DFT results

## α-cristobalite SiO$_2$(101) slab bearing 4.9 single silanols (≡Si-OH) per square nanometer of surface, band of the bend of OH bonded to La and Si (mixed with the bend of OH bonded to Si; Si-O stretch of OH bonded to Si; one mode per cell) at the reacting site before the step La-O-H* + HfCl4 → La-O-HfCl3* + HCl (earlier: LaCp3 binds at O-H and loses Cp as CpH, then H2O replaces the grafted group's Cp with OH, releasing CpH (twice)), 1.6 nm² per periodic cell
r2SCAN+rVV10 results
remark: such values missed their lab check in r2SCAN+rVV10; other bonds also changed, which the equation doesn't show
harmonic wavenumber: 944 cm-1

## HfO$_2$(-111) (monoclinic, hydroxylated, terminal OH 2.3/nm², bridging OH 2.3/nm²), band of the Mo-O stretch of O bonded to three Hf and Mo (mixed with the symmetric Mo-F stretch of F bonded to Hf and Mo; one mode per cell) at the reacting site after the step O-H* + MoF6 → O-MoF5* + HF, 1.3 nm² per periodic cell
rev-vdW-DF2 results
remark: such values missed their lab check in r2SCAN+rVV10; other bonds also changed, which the equation doesn't show; the product may have lower forms
harmonic wavenumber: 533 cm-1

## O/Ru(0001) at θ = 1/4 ML, hcp hollow sites, (2×2), band of the rock of CH3 bonded to Pt (6 modes per cell) at the reacting site after the step Pt(MeCp)Me3 → C9H15Pt* + H* (Pt(MeCp)Me3 dissociates at a C-H bond of the ring's methyl), 1.0 nm² per periodic cell
rev-vdW-DF2 results
remark: such values missed their lab check in r2SCAN+rVV10; the product may have lower forms
harmonic wavenumber (intensity-weighted mean): 849 cm-1

## adsorbate-free Ir(111), band of the antisymmetric C-H stretch of CH2 bonded to two Ir (one mode per cell) at the reacting site after the step Me* → CH2* + H* (earlier: Me is adsorbed alone), 1.0 nm² per periodic cell
r2SCAN+rVV10 results
remark: such values missed their lab check in r2SCAN+rVV10; other bonds also changed, which the equation doesn't show; the product may have lower forms
harmonic wavenumber: 3062 cm-1
anharmonic wavenumber (Morse estimate): 2925 cm-1
harmonic wavenumber with D in place of H: 2272 cm-1

## hydroxyl-terminated α-Al$_2$O$_3$(0001) (15.3 μ-OH/nm²), band of the antisymmetric deformation of CH3 bonded to Si (4 modes per cell) at the reacting site after the step O-H* + O-SiMe2(NMe2)* → (O)2SiMe2* + HNMe2 (earlier: SiMe2(NMe2)2 binds at O-H and loses NMe2 as HNMe2), 1.4 nm² per periodic cell
r2SCAN+rVV10 results
remark: such values missed their lab check in r2SCAN+rVV10; the product may have lower forms
harmonic wavenumber (intensity-weighted mean): 1439 cm-1
harmonic wavenumber with D in place of H: 1039 cm-1

## otherwise H-terminated Si(110), band of the symmetric B-Cl stretch of Cl bonded to B (mixed with the motion of the slab's own bonds; Si-B stretch of B bonded to two Cl and Si; the lower in wavenumber of 2 such; one mode per cell) at the reacting site after the step BCl3(g) → BCl2* + Cl* (at two bonded surface atoms (bare Si and bare Si)), 1.3 nm² per periodic cell
rev-vdW-DF2 results
remark: the product may have lower forms; less sure, as it couples to atoms that were held
harmonic wavenumber: 421 cm-1

## β-Si3N4(0001) with 6.0 NH2 and 6.0 NH per nm², band of the symmetric C-H stretch of CH3 bonded to N (3 modes per cell) at the reacting site before the step N-Hf(NH2)(NMe2)2* + NH3 → N-Hf(NH2)2(NMe2)* + HNMe2 (earlier: Hf(NMe2)4 binds at N-H and loses NMe2 as HNMe2, then NH3 replaces the grafted group's NMe2 with NH2, releasing HNMe2), 1.5 nm² cell
DFT (PBEsol) results
remark: such values missed their lab check in r2SCAN+rVV10
harmonic wavenumber (intensity-weighted mean): 2835 cm-1

## rutile GeO2 (P42/mnm), N on O's site next to a vacancy of O, charge -1, C1 symmetry, local vibrational mode: the only one
PBEsol at r2SCAN's lattice results
remark: its lab check passed, but had no case like this
harmonic wavenumber: 948 cm-1

## cubic Y2O3 (Ia-3), Al on Y's site next to F on O's site, charge +1, C1 symmetry, local vibrational mode: the only one, mainly a stretch of O-Al
PBEsol at r2SCAN's lattice results
remark: its lab check passed, but had no case like this; may lie within the host's longitudinal optical band
harmonic wavenumber: 623 cm-1

## amorphous InGaZnO4 with 6.9 OH per nm², band of the Ga-O stretch of O bonded to Ga, Hf, In and Zn (mixed with the Zn-O stretch of O bonded to Ga, Hf, In and Zn; one mode per cell) at the reacting site after the step O-HfCl3* + H2O → O-HfCl2(OH)* + HCl (earlier: HfCl4 binds at O-H and loses Cl as HCl), 1.2 nm² cell
r2SCAN+rVV10 results
remark: such values missed their lab check in r2SCAN+rVV10; one small patch, and a learned potential made the glass; other bonds also changed, which the equation doesn't show; the product may have lower forms
harmonic wavenumber: 603 cm-1
harmonic wavenumber with D in place of H: 601 cm-1

## gallium(III) nitride (GaN), complex of Fe incorporated on the Ga sublattice and Li in an interstitial position (Fe$_{\mathrm{Ga}}$–Li$_{\mathrm{i}}$), charge 0, Cs symmetry, local vibrational mode: the 3rd highest of 6, in a phonon gap
RPBE at r2SCAN's lattice results
remark: its lab check passed, but had no case like this
harmonic wavenumber: 496 cm-1